| Formula | Case | Functional | Remark | O 1s core-level shift (CLS) from the mean O binding energy in the pristine film [eV] |
|---|---|---|---|---|
| non-crystalline InGaZnO4 formed by cooling at 3 kelvin per picosecond | O atom (neighbours In at 2.08 Å (which has 5 O), In at 2.12 Å (5 O), In at 2.17 Å (6 O); 2.54 Å from the defect) at an O vacancy holding two H (charge 0; as two H on metals; the missing O was bonded to 1 In, 1 Ga and 2 Zn; nearest metals Ga at 1.9 Å, Zn at 2.2 Å, In at 2.4 Å, Zn at 2.5 Å and Ga at 3.5 Å) | r2SCAN ΔSCF | not checked against measurements; a learned potential made the glass | -0.35 |